Calculated properties

formula; system; method; remark; result
free-standing SnO2(100) thin film (rutile, P42/mnm, 6 cation layers); 2×1 cell, with 1 × (O replaced by 2 F) on each face per 30 Å² cell; one-shot HSE06 on r2SCAN+rVV10 orbitals and geometries; "not checked against measurements; a one-shot gap may be too wide; the k-mesh can miss a band edge"; "average electron affinity (EA) of the top and bottom surfaces 6.82 eV; computed bandgap energy (counting any surface states) 3.09 eV"
freestanding (001)-oriented Hf0.5Zr0.5O2 thin film 3 cation layers thick, cut from the ferroelectric orthorhombic Pca2_1 phase; polar axis c, Hf and Zr in alternate planes, bare; r2SCAN+rVV10; "not checked against measurements; it may have no barrier to the lower form; only metastable; the k-mesh can miss a band edge"; "E_vac − E_CBM(bulk) at the positive polar face 1.73 eV; depth of the bulk conduction band minimum below the vacuum level of the negative polar face 4.12 eV"
freestanding (011)-oriented ZrO2 thin film 8 cation layers thick, cut from the ferroelectric orthorhombic Pca2_1 phase; polar axis c, with 4 H2O taken up on each face per 38 Å² cell; one-shot HSE06 on r2SCAN+rVV10 orbitals and geometries; "not checked against measurements; some molecules are loosely bound and turn easily; sensitive to the arrangement of H; the k-mesh can miss a band edge"; "E_vac − E_CBM(bulk) at the positive polar face 0.99 eV; depth of the bulk conduction band minimum below the vacuum level of the negative polar face 1.86 eV"
freestanding anatase-phase (I41/amd) TiO2 nanosheet with (101) faces and 4 cation layers; 2×1 cell, with 5 H2O taken up on each face per 39 Å² cell; r2SCAN+rVV10; "not checked against measurements; some molecules are loosely bound and turn easily; sensitive to the arrangement of H; the k-mesh can miss a band edge"; mean electron affinity χ of the two faces, referenced to the bulk conduction band minimum 4.40 eV
freestanding (001)-oriented HfO2 thin film 6 cation layers thick, cut from the ferroelectric orthorhombic Pca2_1 phase; polar axis c, with 1 × (F⁻ added on the positive face and O replaced by F on the negative face) per 26 Å² cell; one-shot HSE06 on r2SCAN+rVV10 orbitals and geometries; "not checked against measurements; the k-mesh can miss a band edge"; "E_vac − E_CBM(bulk) at the positive polar face 1.27 eV; depth of the bulk conduction band minimum below the vacuum level of the negative polar face 2.24 eV"
free-standing wz-ZnO(11-20) (bulk space group P6_3mc, thickness of 10 cation layers); with 1 × (3 O replaced by 2 N) on each face per 29 Å² cell; one-shot HSE06 on r2SCAN+rVV10 orbitals and geometries; "not checked against measurements; the k-mesh can miss a band edge"; mean electron affinity χ of the two faces, referenced to the bulk conduction band minimum 3.93 eV
free-standing wz-AlN(10-10) (bulk space group P6_3mc, thickness of 6 cation layers); 2×1 cell, with 3 HF taken up on each face per 31 Å² cell; r2SCAN+rVV10; "not checked against measurements; some molecules are loosely bound and turn easily; sensitive to the arrangement of H; the k-mesh can miss a band edge"; mean electron affinity χ of the two faces, referenced to the bulk conduction band minimum 3.59 eV
substrate-free (100) film of beta-Ga2O3 (C2/m) made up of 6 cationic layers; indexed on a 12.2 × 3.0 × 5.8 Å cell, at -2% biaxial strain, bare; one-shot HSE06 on r2SCAN+rVV10 orbitals and geometries; "not checked against measurements; the k-mesh can miss a band edge"; mean electron affinity χ of the two faces, referenced to the bulk conduction band minimum 4.01 eV